First-principles data

| Compound | Case | Functional | Remark | Mean I-Au ICOHP (added I bonded to 2 Au) [eV] | Mean I-Au bond order ICOBI (added I bonded to 2 Au) |
|---|---|---|---|---|---|
| initially unpassivated gold (100) surface with iodine adsorbed to an areal density of 0.7 atoms/nm² | lateral cell area of 1.34 nm² | r2SCAN+rVV10 | from a provisional projection | -1.56 | 0.29 |